Relaxed structures from a DFT study of Ru at the Σ5 (001) twist grain boundary in fcc Rh

They can include metastable forms and reference structures, such as a clean host or a free molecule. Learned potentials proposed many of the starting structures, and made any amorphous part.

A bicrystal and its third vector (Rh149Ru), relaxed in r2SCAN:
150
Lattice="6.0093 6.0093 0.0031 -6.0093 6.0093 -0.0023 -1.7818 2.9924 29.0069" pbc="T T T"
Rh 1.2 3.61 0.054
Rh 1.2 9.618 0.053
Rh -1.802 6.613 1.845
Rh 4.207 6.613 1.847
Rh 0.626 1.819 2.097
Rh -0.586 4.186 2.094
Rh -4.227 5.394 2.092
Rh 1.781 5.394 2.095
Rh 0.625 7.829 2.097
Rh -3.017 9.037 2.095
Rh 2.992 9.036 2.097
Rh -0.584 10.196 2.094
Rh -1.204 2.392 3.911
Rh -2.398 4.821 3.915
Rh 3.611 4.824 3.916
Rh -0.011 6.013 3.916
Rh -3.592 7.208 3.913
Rh 2.415 7.208 3.917
Rh -1.204 8.404 3.913
Rh -0.01 12.023 3.917
Rh 1.205 3.607 3.952
Rh 1.206 9.617 3.951
Rh 0.601 1.795 5.827
Rh -0.606 4.21 5.824
Rh -4.204 5.419 5.826
Rh 1.807 5.418 5.831
Rh -1.801 6.61 5.825
Rh 4.208 6.61 5.829
Rh 0.602 7.804 5.825
Rh -2.996 9.012 5.825
Rh 3.015 9.014 5.825
Rh -0.608 10.218 5.822
Rh -1.192 2.406 7.724
Rh 1.198 3.608 7.727
Rh -2.414 4.804 7.721
Rh 0.003 6.01 7.73
Rh -3.598 7.221 7.729
Rh 2.414 7.224 7.724
Rh -1.188 8.412 7.716
Rh 1.196 9.616 7.732
Rh -2.41 10.81 7.728
Rh -0.001 12.015 7.724
Rh -0.59 4.214 9.633
Rh -4.205 5.412 9.625
Rh 1.8 5.4 9.637
Rh -1.802 6.603 9.623
Rh 4.207 6.604 9.626
Rh -5.394 7.824 9.638
Rh 0.608 7.809 9.63
Rh -3.019 9.021 9.635
Rh 2.998 9.017 9.63
Rh -0.602 10.227 9.628
Rh -1.187 2.409 11.496
Rh -2.414 4.811 11.537
Rh 0.02 5.991 11.54
Rh -3.61 7.212 11.531
Rh 2.4 7.199 11.537
Rh -1.202 8.417 11.5
Rh 1.206 9.627 11.541
Rh -2.433 10.817 11.539
Rh 0.017 12.015 11.538
Ru 1.198 3.617 11.561
Rh -5.424 7.831 13.348
Rh -2.995 8.993 13.345
Rh -0.618 4.19 13.358
Rh -1.778 6.631 13.351
Rh 4.23 6.629 13.352
Rh 0.588 7.834 13.357
Rh 3.021 8.99 13.354
Rh -0.625 10.203 13.358
Rh -4.196 5.41 13.598
Rh 1.805 5.395 13.581
Rh -1.178 2.4 15.396
Rh -1.171 8.409 15.406
Rh -2.387 5.981 15.646
Rh -4.752 7.195 15.641
Rh 1.25 7.193 15.646
Rh 0.046 10.833 15.646
Rh -2.391 11.989 15.645
Rh 0.046 4.824 15.65
Rh -3.595 9.626 15.651
Rh 2.409 9.628 15.653
Rh -1.771 4.188 17.464
Rh -4.177 5.406 17.5
Rh 1.833 5.405 17.504
Rh -0.574 6.617 17.468
Rh -2.96 7.812 17.466
Rh 3.047 7.81 17.466
Rh -5.39 9.005 17.463
Rh 0.62 9.006 17.469
Rh -1.77 10.199 17.465
Rh -0.574 12.628 17.463
Rh -1.17 2.399 19.38
Rh 0.021 4.801 19.381
Rh -2.365 6.007 19.378
Rh -4.78 7.213 19.377
Rh 1.231 7.213 19.381
Rh -1.17 8.408 19.382
Rh -3.574 9.603 19.376
Rh 2.435 9.602 19.377
Rh 0.022 10.81 19.38
Rh -2.364 12.017 19.378
Rh -1.779 4.201 21.274
Rh -4.177 5.405 21.279
Rh 1.832 5.405 21.281
Rh -0.564 6.605 21.282
Rh -2.974 7.8 21.274
Rh 3.036 7.8 21.278
Rh -5.379 9.015 21.276
Rh 0.63 9.015 21.278
Rh -1.779 10.211 21.275
Rh -0.564 12.615 21.282
Rh 0.037 4.804 23.182
Rh -2.372 5.999 23.178
Rh -4.778 7.214 23.178
Rh 1.232 7.214 23.181
Rh -7.187 8.409 23.175
Rh -1.178 8.408 23.177
Rh -3.574 9.609 23.175
Rh 2.435 9.609 23.178
Rh 0.036 10.812 23.182
Rh -2.373 12.008 23.178
Rh -1.763 4.204 25.075
Rh -4.178 5.411 25.078
Rh -0.572 6.606 25.078
Rh -2.972 7.801 25.075
Rh 3.037 7.801 25.078
Rh -5.386 9.006 25.076
Rh 0.623 9.007 25.078
Rh -1.764 10.213 25.076
Rh -4.178 11.421 25.079
Rh -0.572 12.615 25.077
Rh 0.027 4.815 26.992
Rh -2.361 6.009 26.989
Rh -4.789 7.203 26.988
Rh 1.22 7.203 26.991
Rh -7.176 8.396 26.99
Rh -1.167 8.396 26.993
Rh -3.574 9.609 26.953
Rh 2.435 9.609 26.955
Rh 0.027 10.824 26.991
Rh -2.361 12.019 26.99
Rh -1.788 4.18 28.808
Rh -4.154 5.388 28.804
Rh -2.995 7.821 28.809
Rh 3.014 7.822 28.813
Rh -5.363 9.032 28.808
Rh 0.646 9.032 28.81
Rh -1.788 10.19 28.809
Rh -4.154 11.397 28.805

A bicrystal and its third vector (Rh74Ru), relaxed in r2SCAN:
75
Lattice="6.0093 0 0.004 0 6.0093 0.0007 -1.7756 2.9938 29.0014" pbc="T T T"
Rh 1.203 3.609 0.056
Rh 4.203 0.607 1.849
Rh 0.621 1.823 2.1
Rh 2.989 3.031 2.098
Rh 5.42 4.19 2.1
Rh 1.777 5.399 2.096
Rh 2.411 1.203 3.918
Rh 4.801 2.398 3.918
Rh 3.607 4.827 3.919
Rh -0.015 6.018 3.919
Rh 1.201 3.612 3.952
Rh 4.204 0.605 5.83
Rh 0.598 1.798 5.828
Rh 3.009 3.008 5.828
Rh 5.398 4.213 5.827
Rh 1.802 5.423 5.832
Rh 2.408 1.22 7.729
Rh 4.818 2.408 7.723
Rh 1.193 3.612 7.729
Rh 3.59 4.808 7.729
Rh -0.005 6.009 7.728
Rh 0.609 1.818 9.642
Rh 2.985 3.015 9.638
Rh 5.412 4.22 9.637
Rh 1.796 5.406 9.637
Rh 4.204 6.608 9.628
Rh 2.394 1.207 11.533
Rh 4.817 2.415 11.5
Rh 3.571 4.811 11.541
Rh 0.018 5.994 11.54
Ru 1.192 3.62 11.561
Rh 3.011 2.985 13.343
Rh 4.226 6.635 13.348
Rh 0.581 1.827 13.35
Rh -0.624 4.196 13.357
Rh 1.807 5.4 13.574
Rh 4.85 2.4 15.406
Rh 0.06 4.825 15.645
Rh 3.634 5.982 15.645
Rh 1.268 7.197 15.642
Rh 2.427 3.619 15.651
Rh 3.063 1.804 17.464
Rh 0.635 2.998 17.464
Rh 4.253 4.191 17.463
Rh 1.848 5.407 17.499
Rh -0.559 6.619 17.462
Rh -1.155 2.401 19.378
Rh 2.45 3.595 19.375
Rh 0.037 4.802 19.377
Rh 3.66 6.009 19.377
Rh 1.245 7.214 19.377
Rh 0.645 3.007 21.274
Rh 4.246 4.203 21.274
Rh 1.847 5.406 21.278
Rh -0.55 6.607 21.279
Rh 3.05 7.802 21.274
Rh -1.163 2.401 23.174
Rh 2.45 3.601 23.174
Rh 0.052 4.805 23.178
Rh 3.652 6 23.177
Rh 1.246 7.215 23.178
Rh 0.638 2.999 25.075
Rh 4.261 4.206 25.075
Rh 1.846 5.413 25.078
Rh -0.557 6.607 25.074
Rh 3.051 7.802 25.075
Rh 2.45 3.602 26.951
Rh 0.041 4.817 26.988
Rh 3.663 6.011 26.989
Rh 1.235 7.205 26.987
Rh -1.153 8.397 26.99
Rh 0.661 3.024 28.806
Rh 4.236 4.182 28.808
Rh 1.869 5.389 28.804
Rh 3.028 7.823 28.808
